{"compound": "hydrogenated amorphous silicon carbonitride (SiCN:H) with 39% H (modelled as Si36N22C28H54)", "system": "reaction Si-N + HF → Si-F + H-N of one molecule with one Si-N bond, at one 1.73 Å bond picked as typical, with the attacked Si bonded to 1 H and 3 N, and the leaving N to 3 Si at angles of 100° and 131° to the bond, at the transition state", "method": "r2SCAN+rVV10", "remark": "the glass is a bond-switching model; the attacked bond doesn't fully break; a higher saddle may lie on the way", "wavenumber of the imaginary mode with the remaining glass immobilised [cm⁻¹]": 124, "interatomic distance from the attacked Si center to the leaving-group N [Å]": 1.82, "distance from the molecule-derived F to the attacked Si site [Å]": 2.09, "interatomic distance between the reacting molecule's F and the migrating H [Å]": 1.42, "r(leaving N···transferred H) [Å]": 1.10}
{"compound": "hydrogenated amorphous silicon nitride (SiN:H) with 20% H (modelled as Si44N62H26)", "system": "reaction Si-H + HBr → Si-Br + H2 of one molecule with one Si-H bond, at one 1.48 Å bond picked for a low transition state, with the attacked Si bonded to H at 1.48, N at 1.72, N at 1.73 and N at 1.75 Å, and the leaving H to 1 Si, at the transition state", "method": "r2SCAN+rVV10", "remark": "the glass is a bond-switching model", "wavenumber of the imaginary mode with the remaining glass immobilised [cm⁻¹]": 77, "interatomic distance from the attacked Si center to the leaving-group H [Å]": 2.62, "distance from the molecule-derived Br to the attacked Si site [Å]": 3.61, "interatomic distance between the reacting molecule's Br and the migrating H [Å]": 2.59, "internuclear distance r between the leaving and transferred H atoms [Å]": 0.76}
{"compound": "amorphous SiOCN (hydrogen content 11 at.%, cell composition Si₄₀O₄₀N₁₈C₁₀H₁₄)", "system": "reaction Si-N + NH3 → Si-NH2 + H-N of one molecule with one Si-N bond, at one 1.73 Å bond picked as typical, with the attacked Si bonded to 2 O, 1 N and 1 C, and the leaving N to 3 Si at angles of 116° and 118° to the bond, at the transition state", "method": "r2SCAN+rVV10", "remark": "the glass is a bond-switching model; the attacked bond doesn't fully break; a higher saddle may lie on the way", "wavenumber of the imaginary mode with the remaining glass immobilised [cm⁻¹]": 531, "interatomic distance from the attacked Si center to the leaving-group N [Å]": 1.92, "distance from the molecule-derived N to the attacked Si site [Å]": 1.94, "interatomic distance between the reacting molecule's N and the migrating H [Å]": 1.47, "r(leaving N···transferred H) [Å]": 1.16}
{"compound": "borophosphosilicate glass with a 3:2:14 molar ratio of boron to phosphorus to silicon (model composition Si₂₈B₆P₄O₇₅)", "system": "reaction Si-O + H2O → Si-OH + H-O of one molecule with one Si-O bond, at the TS for cleavage of one typical Si–O bond (length 1.64 Å, Si–O–Si angle 128°, Si center bound to 4 O, departing O to 2 Si)", "method": "r2SCAN+rVV10", "remark": "the glass is a bond-switching model; a higher saddle may lie on the way", "wavenumber of the imaginary mode with the remaining glass immobilised [cm⁻¹]": 20, "interatomic distance from the attacked Si center to the leaving-group O [Å]": 1.86, "distance from the molecule-derived O to the attacked Si site [Å]": 1.83, "interatomic distance between the reacting molecule's O and the migrating H [Å]": 1.47, "r(leaving O···transferred H) [Å]": 1.04}